DFT results

Task: estimate the rSCAN result for K2PdC2 (P-3m1, No. 164).
Answer: volume 23.5 Å³ per atom